Simulation summary

Q: What does DFT-HSE06 give for monoclinic Al5N2PSbAs (space group Cm, #8)?
A: The E_f is -0.6 eV atom⁻¹.